First-principles data

compound, case, theory, remark, result
"Cu₂O(100) surface bearing 5.6 bridging OH groups per nm², representing the native oxide of copper", "reaction O-H* + HfCl4 → O-HfCl3* + HCl at a full inhibitor layer of bis(dimethylamino)dimethylsilane (bound by SiMe2(NMe2)2 + H* → SiC4H12N* + C2H7N; 1.4 per nm²), less one molecule per cell,, 1.43 nm² cell", r²SCAN+rVV10, "not checked against measurements; from a constrained structure, not a true saddle; the true top may be higher", "apparent barrier (transition state vs. separated reactants) -1.25 eV; activation barrier from the adsorbed state 0.66 eV; E_TS(inhibited) − E_TS(uninhibited), each at its best site -0.33 eV"
bare Ru(0001), "reaction HfCp2Me2 → Hf(C5H5)Me2* + C5H5* (HfCp2Me2 = bis(cyclopentadienyl)dimethylhafnium) at a full inhibitor layer of acetic acid (bound by AcOH → C2H3O2* + ½ H2; 7.6 per nm²), less one molecule per cell,, 1.57 nm² cell", optB88-vdW//r²SCAN+rVV10, "not checked against measurements; a surface atom is drawn up, over an unknown barrier; from a constrained structure, not a true saddle; its electronic state is in doubt", apparent barrier (transition state vs. separated reactants) 5.41 eV; activation barrier from the adsorbed state 6.05 eV
bare Ir(111), "reaction HfCl4 → HfCl3* + Cl* at a full inhibitor layer of aniline (bound by aniline → aniline*; 1.3 per nm²), less one molecule per cell,, 1.59 nm² cell", optB88-vdW//r²SCAN+rVV10, not checked against measurements, "apparent barrier (transition state vs. separated reactants) -1.52 eV; activation barrier from the adsorbed state 0.51 eV; E_TS(inhibited) − E_TS(uninhibited), each at its best site -0.22 eV; ΔE_rxn (separated reactants → adsorbed products) -1.71 eV"
a-HfO₂ with a surface OH coverage of 6.7 per nm², "reaction [C6H5FN]* + HfCl4 → Cl* + [C6H5FN]HfCl3 at a full inhibitor layer of FC6H4NH2 (bound by FC6H4NH2 + OH* → C6H5NF* + H2O; 3.3 per nm²), 1.19 nm² cell", ωB97M-V//r²SCAN+rVV10, "not checked against measurements; from a constrained structure, not a true saddle; one patch of a glass that a learned potential made; the constraint may raise the top", apparent barrier (transition state vs. separated reactants) -0.27 eV; activation barrier from the adsorbed state 0.57 eV
clean Cu(111) surface, "reaction HfCl4 → HfCl3* + Cl* at a full inhibitor layer of butanoic acid (bound by nPrCOOH → C4H7O2* + ½ H2; 6.1 per nm²), less one molecule per cell,, 1.48 nm² cell", optB88-vdW//r²SCAN+rVV10, "not checked against measurements; the inhibitors move aside, over an unknown barrier; the top may be a constrained point on the way into the layer", "apparent barrier (transition state vs. separated reactants) 0.36 eV; E_TS(inhibited) − E_TS(uninhibited), each at its best site 1.06 eV"
clean W(110) surface, "reaction SiH2(NEt2)2 → SiH(NEt2)2* + H* (SiH2(NEt2)2 = bis(diethylamino)silane) at a full inhibitor layer of butanethiol (bound by BuSH → C4H9S* + ½ H2; 6.1 per nm²), less one molecule per cell,, 1.48 nm² cell", optB88-vdW//r²SCAN+rVV10, "not checked against measurements; the inhibitors move aside, over an unknown barrier; the reference layer relaxed to a lower form; the top may be a constrained point on the way into the layer", "apparent barrier (transition state vs. separated reactants) 3.00 eV; E_TS(inhibited) − E_TS(uninhibited), each at its best site 6.29 eV"
"bare cubic TaN(100), distorted", "reaction Ta(NMe2)5 → Ta(NMe2)4* + NMe2* (Ta(NMe2)5 = pentakis(dimethylamido)tantalum) at a full inhibitor layer of acetic acid (bound by AcOH → C2H3O2* + ½ H2; 5.2 per nm²), 1.54 nm² cell", r²SCAN+rVV10, "not checked against measurements; from a constrained structure, not a true saddle; its electronic state is in doubt; the ideal slab's distortion is peculiar to this cell", "apparent barrier (transition state vs. separated reactants) 3.72 eV; activation barrier from the adsorbed state 4.32 eV; E_TS(inhibited) − E_TS(uninhibited), each at its best site 6.45 eV"
amorphous SiO2 with 4.1 OH per nm², "reaction [C8H17O3P]H* + Ru(EtCp)2 → [C8H17O3P]Ru(EtCp)* + EtCpH (Ru(EtCp)2 = bis(ethylcyclopentadienyl)ruthenium) at a full inhibitor layer of octylphosphonic acid (bound by OctPO3H2 + OH* → PC8H18O3* + H2O; 4.1 per nm²), 1.45 nm² cell", rev-vdW-DF2//r²SCAN+rVV10, "not checked against measurements; from a constrained structure, not a true saddle; one patch of a glass that a learned potential made; the slab has a lower form", apparent barrier (transition state vs. separated reactants) 5.24 eV; activation barrier from the adsorbed state 5.81 eV
dimerized Si(100)-(2×1) slab bearing one OH per dimer along one side of the row and one H per dimer along the other, "reaction O-H* + MoCl5 → O-MoCl4* + HCl, 1.18 nm² cell", r²SCAN+rVV10, this method missed its lab check on barriers; other bonds change too, apparent barrier (transition state vs. separated reactants) -0.88 eV
non-crystalline Si₃N₄ with 4.3 surface NH₂ and 4.3 surface NH per square nanometer, "reaction N-[C6H12BO2]* + Ru(EtCp)2 → N-Ru(EtCp)* + [C6H12BO2]EtCp (Ru(EtCp)2 = bis(ethylcyclopentadienyl)ruthenium) at a full inhibitor layer of pinacolborane (bound by HBpin + H* → BC6H12O2* + H2; 1.7 per nm²), less one molecule per cell,, 1.16 nm² cell", optB88-vdW//r²SCAN+rVV10, "not checked against measurements; from a constrained structure, not a true saddle; its edge-sharing tetrahedra may be unusually reactive; one patch of a glass that a learned potential made; the slab has a lower form", apparent barrier (transition state vs. separated reactants) 4.60 eV; activation barrier from the adsorbed state 6.09 eV
clean Mo(110) surface, "reaction [C5H4N]* + MoO2Cl2 → Cl* + [C5H4N]MoO2Cl* at a full inhibitor layer of pyridine (bound by pyridine → C5H4N* + ½ H2; 4.6 per nm²), 1.54 nm² cell", optB88-vdW//r²SCAN+rVV10, "not checked against measurements; from a constrained structure, not a true saddle", apparent barrier (transition state vs. separated reactants) 0.37 eV
w-CoO(0001) with a bridging OH density of 5.7 × 10¹⁴ cm⁻² (Co native oxide model), "reaction C2H5O* + H2 → EtOH + H* at a full inhibitor layer of ethanol (bound by EtOH + OH* → C2H5O* + H2O; 5.7 per nm²), 1.40 nm² cell", optB88-vdW//r²SCAN+rVV10, r2SCAN+rVV10 missed its lab check on layers' densities and losses; the reference surface relaxed to a lower form; this method nearly closes the oxide's gap, "apparent barrier (transition state vs. separated reactants) 0.50 eV; ΔE_rxn (separated reactants → adsorbed products) 0.15 eV; net reaction energy with reactants and products at infinite separation 1.01 eV; energy of the separated products relative to the separated reactants, with surface annealing 0.86 eV; energy required to desorb the gaseous product 0.86 eV"